r2SCAN+rVV10 gives the reaction 1/2 H2(g) → H(surface) on initially bare NbN(100), after adsorbing 1.3 H per nm² (0.78 nm² cell) (remark: not checked against measurements) an integral reaction energy at this coverage, averaged from zero coverage of -0.06 eV.
rev-vdW-DF2//r2SCAN+rVV10 gives the reaction 1/2 S2(g) → S(surface) on initially bare Mo(211), after adsorbing 4.1 S per nm² (0.97 nm² cell) (remark: r2SCAN+rVV10 missed its lab check; r2SCAN+rVV10's magnetism here may be an artefact) an integral reaction energy at this coverage, averaged from zero coverage of -3.63 eV and a mean energy change of the reaction on going from 2.1 nm⁻² to this coverage of -3.68 eV.
RPBE//r2SCAN+rVV10 gives the reaction HF(g) → F(surface) + 1/2 H2(g) on F/GaAs(110) with 4.4 F atoms nm⁻² adsorbed on the originally clean surface (1.35 nm² surface cell) (remark: r2SCAN+rVV10 missed its lab check on metals; a rebuilt layer, which a real surface needn't reach) an integral reaction energy at this coverage, averaged from zero coverage of -0.39 eV.
HSE06//r2SCAN+rVV10 predicts that the reaction HCl(g) → Cl(surface) + 1/2 H2(g) on initially bare Si(111), with adatoms and rest atoms (2×2), after adsorbing 5.2 Cl per nm² (1.53 nm² cell) (remark: r2SCAN+rVV10 missed its lab check on metals; a rebuilt layer, which a real surface needn't reach) has an integral reaction energy at this coverage, averaged from zero coverage of -1.61 eV.
rev-vdW-DF2//r2SCAN+rVV10 predicts that the reaction S(g) → S(surface) on initially bare Al(100), after adsorbing 9.4 S per nm² (1.27 nm² cell) (remark: r2SCAN+rVV10 missed its lab check; a rebuilt layer, which a real surface needn't reach) has an integral reaction energy at this coverage, averaged from zero coverage of -4.99 eV.
r2SCAN+rVV10 gives the reaction HCl(g) → Cl(surface) + 1/2 H2(g) on Ge(111), with one Cl on each top Ge atom, after adsorbing 9.6 Cl per nm² (1.25 nm² cell) (remark: this method missed its lab check on metals; a rebuilt layer, which a real surface needn't reach) an integral reaction energy at this coverage, averaged from zero coverage of -0.23 eV.
rev-vdW-DF2//r2SCAN+rVV10 gives the reaction Br(g) → Br(surface) on Br/ZrN(100) with 7.2 Br atoms nm⁻² adsorbed on the originally clean surface (0.84 nm² surface cell) (remark: not checked against measurements) an integral reaction energy at this coverage, averaged from zero coverage of -3.61 eV.
HSE06//r2SCAN+rVV10 predicts that the reaction 1/2 Cl2(g) → Cl(surface) on diamond(100) slab with Cl surface coverage of 4.0 atoms per square nanometre, built from the bare (2×1) surface with symmetric dimers (1.01 nm² surface cell) (remark: r2SCAN+rVV10 missed its lab check on metals; r2SCAN+rVV10's magnetism here may be an artefact) has an integral reaction energy at this coverage, averaged from zero coverage of -2.05 eV and a mean energy change of the reaction on going from 2.0 nm⁻² to this coverage of -2.05 eV.
r2SCAN+rVV10 gives the reaction N(surface) + 3/2 Br2(g) → 3 Br(surface) + 1/2 N2(g) on initially clean β-Si3N4(10-10) with 0.8 N/nm² replaced by Br (3 Br per N) (1.32 nm² surface cell) (remark: not checked against measurements; a rebuilt layer, which a real surface needn't reach) an integral reaction energy at this coverage, averaged from zero coverage of -7.68 eV.
HSE06//r2SCAN+rVV10 gives the reaction O(surface) + 2 HCl(g) → 2 Cl(surface) + H2O(g) on a-TiO2(001) (a = anatase), initially bare, with 7.0 O per nm² each replaced by 2 Cl (1.28 nm² surface cell) (remark: not checked against measurements; a rebuilt layer, which a real surface needn't reach; the starting surface has a lower form) an integral reaction energy at this coverage, averaged from zero coverage of -0.77 eV and a mean energy change of the reaction on going from 5.5 nm⁻² to this coverage of 0.06 eV.
RPBE//r2SCAN+rVV10 gives the reaction O(g) → O(surface) on Si0.5Ge0.5(100)-p(2×2) buckled dimers + 1.6 O/nm² (adsorbed on the bare surface) (1.23 nm² surface cell) (remark: r2SCAN+rVV10 missed its lab check on metals; a rebuilt layer, which a real surface needn't reach; one random arrangement of the alloy) an integral reaction energy at this coverage, averaged from zero coverage of -6.07 eV.
RPBE//r2SCAN+rVV10 gives the reaction HBr(g) → HBr(surface, split or whole) on initially bare α-quartz SiO2(0001), closed by siloxane bridges, after adsorbing 7.0 HBr per nm² (1.44 nm² cell) (remark: not checked against measurements; a rebuilt layer, which a real surface needn't reach) an integral reaction energy at this coverage, averaged from zero coverage of -0.22 eV and a mean energy change of the reaction on going from 4.9 nm⁻² to this coverage of 0.04 eV.
HSE06//r2SCAN+rVV10 predicts that the reaction NH2(surface) + 1/2 Cl2(g) → Cl(surface) + 1/2 N2(g) + H2(g) on GaN(0001) with 75% of the surface Ga atoms terminated by NH2 and 25% by NH3, after replacement of 2.9 NH2/nm² with Cl (1.05 nm² surface cell) (remark: not checked against measurements; the polar slab has an unscreened field) has an integral reaction energy at this coverage, averaged from zero coverage of -1.01 eV.
RPBE//r2SCAN+rVV10 gives the reaction Br(g) → Br(surface) on clean Ru(10-10) surface after uptake of 17.4 Br atoms/nm² (0.92 nm² surface cell) (remark: r2SCAN+rVV10 missed its lab check; a lower structure may exist; a rebuilt layer, which a real surface needn't reach; its electronic state is in doubt; r2SCAN+rVV10's magnetism here may be an artefact) an integral reaction energy at this coverage, averaged from zero coverage of -1.80 eV.
HSE06//r2SCAN+rVV10 predicts that the reaction O(surface) + 1/2 S2(g) → S(surface) + 1/2 O2(g) on initially bare (001)-oriented monoclinic WO3 with 5.5 × 10¹⁴ S atoms/cm² incorporated in place of O (1.08 nm² surface cell) (remark: not checked against measurements) has an integral reaction energy at this coverage, averaged from zero coverage of 2.03 eV.
RPBE//r2SCAN+rVV10 predicts that the reaction OH(surface) + HBr(g) → Br(surface) + H2O(g) on hydroxylated tetragonal SrTiO3(001) surface with SrO termination in reconstructed form, carrying OH that bridge two Sr and lattice OH, after 1.7 OH per nm² were exchanged for Br (1.21 nm² surface cell) (remark: not checked against measurements) has an integral reaction energy at this coverage, averaged from zero coverage of -1.10 eV and a mean energy change of the reaction on going from 0.8 nm⁻² to this coverage of -1.04 eV.
rev-vdW-DF2//r2SCAN+rVV10 gives the reaction 1/2 H2(g) → H(surface) on H/ZnO(10-10) (wurtzite, 6.0 H nm⁻² on the clean surface) (1.34 nm² surface cell) (remark: not checked against measurements) an integral reaction energy at this coverage, averaged from zero coverage of -0.30 eV and a mean energy change of the reaction on going from 4.5 nm⁻² to this coverage of -0.28 eV.
HSE06//r2SCAN+rVV10 gives the reaction HF(g) → HF(surface, split or whole) on 4H-polytype SiC(000-1) with a single H on each top C atom, after it has adsorbed 2.0 HF per nm² (0.98 nm² surface cell) (remark: r2SCAN+rVV10 missed its lab check on metals; a rebuilt layer, which a real surface needn't reach; on the hexagonally stacked one of this polytype's two terraces) an integral reaction energy at this coverage, averaged from zero coverage of -0.65 eV and a mean energy change of the reaction on going from 1.0 nm⁻² to this coverage of -0.62 eV.
RPBE//r2SCAN+rVV10 gives the reaction HI(g) → I(surface) + 1/2 H2(g) on initially bare Nb(110), after adsorbing 13.0 I per nm² (0.92 nm² cell) (remark: r2SCAN+rVV10 missed its lab check; a rebuilt layer, which a real surface needn't reach) an integral reaction energy at this coverage, averaged from zero coverage of -1.01 eV.
RPBE//r2SCAN+rVV10 predicts that the reaction Br(g) → Br(surface) on clean Ir(100) surface after uptake of 10.2 Br atoms/nm² (1.18 nm² surface cell) (remark: r2SCAN+rVV10 missed its lab check) has an integral reaction energy at this coverage, averaged from zero coverage of -1.93 eV.
RPBE//r2SCAN+rVV10 gives the reaction F(g) → F(surface) on tungsten (110) surface with a half-monolayer (2×1) oxygen overlayer in threefold hollow sites, after adsorption of 10.6 fluorine atoms per square nanometer (1.13 nm² surface cell) (remark: r2SCAN+rVV10 missed its lab check; a rebuilt layer, which a real surface needn't reach) an integral reaction energy at this coverage, averaged from zero coverage of -4.16 eV.
rev-vdW-DF2//r2SCAN+rVV10 predicts that the reaction O(surface) + 2 HF(g) → 2 F(surface) + H2O(g) on surface obtained from bare rutile SnO2(110) by removing 3.1 O per nm² and incorporating 2 F for every O lost (1.29 nm² surface cell) (remark: not checked against measurements; sensitive to the slab's thickness) has an integral reaction energy at this coverage, averaged from zero coverage of -1.64 eV and a mean energy change of the reaction on going from 2.3 nm⁻² to this coverage of -1.30 eV.
rev-vdW-DF2//r2SCAN+rVV10 predicts that the reaction 1/2 O2(g) → O(surface) on clean Ta(110) surface after uptake of 6.5 O atoms/nm² (0.92 nm² surface cell) (remark: r2SCAN+rVV10 missed its lab check) has an integral reaction energy at this coverage, averaged from zero coverage of -5.02 eV and a mean energy change of the reaction on going from 4.3 nm⁻² to this coverage of -4.86 eV.
HSE06//r2SCAN+rVV10 gives the reaction O(surface) + 2 HF(g) → 2 F(surface) + H2O(g) on fluorinated monoclinic ZrO2(001) surface bearing 7.5 bridging F/nm², after 1.9 O/nm² were each substituted by 2 F (1.07 nm² surface cell) (remark: not checked against measurements; a rebuilt layer, which a real surface needn't reach) an integral reaction energy at this coverage, averaged from zero coverage of -1.56 eV and a mean energy change of the reaction on going from 0.9 nm⁻² to this coverage of -1.52 eV.